Q: What does r2SCAN+rVV10 on r2SCAN geometries give for an extra Mg atom in amorphous SiO2 (charge 0, mean over cells' lowest sites) (remark: not checked against measurements; a learned potential made the glass)?
A: The formation energy in the Mg-rich limit (bulk Mg reference) is 0.34 eV and the insertion energy relative to an isolated Mg atom is -1.48 eV.